Computed values

- 4BS (Pb5O4(SO4)), Cu interstitial defect, optimal growth conditions for forming the defect: r2SCAN with HSE06 band edges E_form at the VBM (q = +2) -1.17 eV, E_form at the VBM (q = +1) -0.36 eV, E_form at the VBM (q = -1) 5.38 eV
- Mg2Si (Fm-3m), Cu on Mg's site, in the growth that favours it most: r2SCAN with HSE06 band edges E_form at the VBM (q = 0) 1.45 eV, E_form at the VBM (q = -1) 1.50 eV
- BaTe3 (P-421m, No. 113), substitutional F impurity at the Te site, 4e position (0.2, 0.7, 0.5), grown under conditions most conducive to this defect: r2SCAN+rVV10 with HSE06 band edges E_form at the VBM (q = +1) 1.14 eV, E_form at the VBM (q = 0) 1.66 eV, E_form at the VBM (q = -1) 2.21 eV
- ordered Mg0.25Zn0.75Se (P-43m, No. 215), substitutional N impurity at the Se site, optimal growth conditions for forming the defect: r2SCAN with HSE06 band edges (remark: further charges may be stable) E_form at the VBM (q = +1) 2.92 eV, E_form at the VBM (q = 0) 2.78 eV, E_form at the VBM (q = -1) 3.04 eV